[a fit to the RPA's screening (on r2SCAN's bands)] Mg₂CdO₃ [P3̄m1]: inverse range of the screening = 1.44 Å⁻¹
[a fit to the RPA's screening (on r2SCAN's bands)] ordered Sr₀.₅Ca₀.₅O₂ [C2]: inverse range of the screening = 1.43 Å⁻¹
[a fit to the RPA's screening (on r2SCAN's bands)] ordered Mg₀.₅Zn₀.₅S [Pna2₁]: inverse range of the screening = 1.23 Å⁻¹
[a fit to the RPA's screening (on r2SCAN's bands)] Sn₃WO₆ [R3̄]: inverse range of the screening = 1.28 Å⁻¹
[a fit to the RPA's screening (on r2SCAN's bands)] ordered Ga₁.₅Al₀.₅O₃ [P1̄]: inverse range of the screening = 1.45 Å⁻¹
[a fit to the RPA's screening (on r2SCAN's bands)] BiO₂ (bismuth dioxide) [C2/c]: inverse range of the screening = 1.34 Å⁻¹
[a fit to the RPA's screening (on r2SCAN's bands)] Li₂Ga₇ [Cm]: inverse range of the screening = 1.17 Å⁻¹
[a fit to the RPA's screening (on r2SCAN's bands)] Zn₂SiTe₄ [I4̄]: inverse range of the screening = 1.17 Å⁻¹